Simulation summary

When CsSbTe2 [R3m] is calculated with r2SCAN (remark: without LO-TO splitting), the highest-frequency Γ mode without LO–TO splitting is 150 cm-1.
When MgCd2HgSe4 [I-42m] (+2.4% biaxial strain in the (001) plane, other dimensions held) is calculated with PET-MAD-S 1.6 (machine-learned potential) (remark: without LO-TO splitting), the highest-frequency Γ mode without LO–TO splitting is 259 cm-1.
When Mo3Ru2Ni [P-6m2] is calculated with HSE06 (remark: without LO-TO splitting), the highest-frequency Γ mode without LO–TO splitting is 250 cm-1.
We ran r2SCAN on pyroxene-type BiGaO3 (+2.4% uniaxial strain along [001]) (remark: without LO-TO splitting) and found that its highest-frequency Γ mode without LO–TO splitting is 736 cm-1.
We ran PBEsol on Sr2SiSe5 [Cm] (on the lattice of Ba2SiSe5) (remark: without LO-TO splitting) and found that its highest-frequency Γ mode without LO–TO splitting is 443 cm-1.
We ran PET-OMAD-S (machine-learned potential) on ditantalum silicide [I4/mcm] (remark: without LO-TO splitting) and found that its highest-frequency Γ mode without LO–TO splitting is 410 cm-1.
When CsRbS [P4_2/mmc] is calculated with PBEsol (remark: without LO-TO splitting), the highest-frequency Γ mode without LO–TO splitting is 177 cm-1.
We ran PET-OMat-S (machine-learned potential) on AgSn2 [Fm-3m] (on the lattice of CuSn2) (remark: without LO-TO splitting) and found that its highest-frequency Γ mode without LO–TO splitting is 146 cm-1.